crystal	method	remark	migration barrier of the Ta vacancy (along [1-10]) [eV]	migration barrier of the Ta vacancy (along [11-3]) [eV]	migration barrier of the Ta self-interstitial (along [1-10]) [eV]	migration barrier of the Ta self-interstitial (along [11-3]) [eV]
Ta self-diffusion along the Σ11 (332)[1-10] symmetric tilt grain boundary in bcc Ta	r²SCAN	this method missed its lab check	1.13	0.52	0.79	0.79